First-principles data

GdPtBi [F-43m], neutral O interstitial, 24-atom cell
functional: PBE
maximum host-atom displacement Δr_max: 0.525 Å

Cd2Hg2SeTe3 [R3m], (11-20) face, t_film = 11.6 Å
functional: PET-OMAD-S (machine-learned potential)
surface energy γ: 0.20 J/m²

ordered InSe0.5S0.5 [R3m], two-dimensional crystal, N = 4 layers
functional: r2SCAN+D3(BJ)
remark: doubtful
electron affinity (EA): 4.48 eV

Hg2S2TeZn [Cm], neutral Zn interstitial (Zn_i), supercell size: 30 atoms
functional: LDA
calculated HOMO-LUMO gap: 0.151 eV

pyrite PdSe2, (1 0 0) face, t_film = 12.4 Å
functional: PBE
remark: doubtful: it includes the strain energy of another functional's geometry
surface energy γ: 0.01 J/m²

SrTiGeO5 [P21/c], neutral O vacancy (site 4 of 5), 32-atom cell, from the pure elements
functional: r2SCAN
remark: doubtful: it includes the strain energy of another functional's geometry
formation energy E_f: 5.93 eV

beta-SiZr [Cmcm], (0 0 1) face, t_film = 17.0 Å
functional: PBE
work function: 3.54 eV

AgCuO24P6TeTi3 [R3]
functional: HSE06+D3(BJ)
calculated electronic band gap: 2.57 eV

B20 MnSi, (0 0 1) face, t_film = 8.9 Å
functional: SevenNet-0 (machine-learned potential)
surface energy γ: 1.80 J/m²

Co2Pd3PtNi2 [Amm2]
functional: PET-OMat-S (machine-learned potential)
cell volume per atom: 13.3 Å^3/atom

rock-salt LaSe [Fm-3m], (110) surface, 12.8 Å film
functional: rev-vdW-DF2
remark: doubtful: it includes the strain energy of another functional's geometry
surface energy γ: 1.07 J/m²

HfTiC2 [R-3m], Nb substituting for Ti, 1 in 7
functional: PET-MAD-S 1.6 (machine-learned potential)
energy of substitution: 0.35 eV